Within r2SCAN, KAgBr2 (R-3m) is found to have a formation enthalpy of -1.18 eV/atom.
BaMgTa2O6 (Fm-3m) was studied in PBEsol, where its formation enthalpy equals -2.64 eV/atom.
Within r2SCAN, Y2Ir2Ge3As (Immm) is found to have a net spin moment of 0.00 μ_B/atom.
GdCo12B6 (R-3m) was studied in r2SCAN, where its net spin moment equals 0.14 μ_B/atom. In experiments on it, the saturation moment per atom is 0.0789 μB (SrNi12B6 type, 77 K).
Within r2SCAN, C15 Laves phase BaRh2 is found to have a maximum magnetic moment on an individual atom of 0.28 μB, a μ_0M_s of 0.10 T, an absolute value of the spin polarization at EF of 34 % and a lowest energy among non-FM spin configurations, referenced to FM of 9 meV per magnetic atom.
Ti6PdSb (Pm-3) was studied in r2SCAN, where its cell volume per atom equals 16.8 Å3/atom.
AgH2F3 (Immm) was studied in r2SCAN+D4, averaged at 300 K, where its avg. mh* equals 2.36 m₀.
Within r2SCAN, BST50 (BaSrTi2O6) (R3m) is found to have a cell volume per atom of 12.5 Å3/atom.